Calculated properties

When the (112̄0) Y₃C₂I surface in No. 164 (7.5 Å film) is calculated with DFT-PBE, the average nearest-neighbor distance ⟨dNN⟩ is 2.458 angstrom, the film thickness t from the outermost nuclear positions is 6.633 angstrom and the min. internuclear distance is 2.223 angstrom.
When a sheet of Sb2Te3 in Pnma (1 layer) is calculated with HSE06@PBE, the ionisation energy is 5.0 eV.
When Ta6AlSiC4 in P-6m2 is calculated with DFT-r2SCAN, the density of states within about 0.4 eV of the Fermi energy is 0.311 states/eV per atom.
We ran HSE06@PBE on SrAl₂B₂O₇ in No. 155 and found that its calculated largest energy gap near the Fermi level is 6.429 eV and its calculated energy gap between occupied and unoccupied states is 6.429 eV.
When the (110) CoCu₃ surface in No. 47 (4.1 Å film) is calculated with BLYP, the work function φ is 4.6 eV.
We ran DFT-PBE on calcite CaCO₃ in No. 167 (remark: doubtful: it includes the strain energy of another functional's geometry) and found that its formation energy is -2.3 eV atom⁻¹. When it is measured, the formation enthalpy is -1206.9 kJ/mol (calcite, 298 K).
When GaBP₂ in No. 115 is calculated with SevenNet-0 (machine-learned potential), the G_Hill is 32.66 GPa, the VRH-averaged elastic modulus E is 88.19 GPa, the Hill-averaged Poisson ratio is 0.350, the polycrystalline longitudinal sound velocity is 6.125 km s⁻¹, the S-wave velocity of the polycrystalline material is 2.942 km s⁻¹ and the elastic-constant Debye temperature TD is 393.5 K.
We ran HSE06@PBE on the (112̄0) InAlO₃ surface in No. 161 (10.3 Å film) and found that its CBM depth below vacuum is 4.5 eV.
When the (110) TiTaRu₂ surface in No. 123 (4.3 Å film) is calculated with DFT-r2SCAN, the average nearest-neighbor distance ⟨dNN⟩ is 2.560 angstrom, the film thickness t from the outermost nuclear positions is 2.165 angstrom and the min. internuclear distance is 2.558 angstrom.
We ran DFT-PBEsol on a neutral iodine vacancy defect in CsTlClI in No. 99 (32-atom cell) (remark: doubtful) and found that its net magnetic moment of the simulation cell (spin only) is 0.500 μ_B and its highest spin moment of any atom is 0.014 μ_B.
We ran DFT-PBEsol on a phosphorus atom occupying a carbon lattice site (site 1 of 3) in moissanite-6H (SiC) (1 in 24) and found that its cell parameter a is 3.108 angstrom, its c lattice constant is 15.26 angstrom, its average distance from the dopant site to its 4 nearest neighbors is 2.152 angstrom and its ΔV_atom/V_atom is 2.396 %.
When InTe in No. 194 is calculated with r²SCAN+rVV10, the formation energy is -0.4 eV atom⁻¹. Experiment gives InTe (I4/mcm) a formation enthalpy of -17.2 kcal/mol (298 K).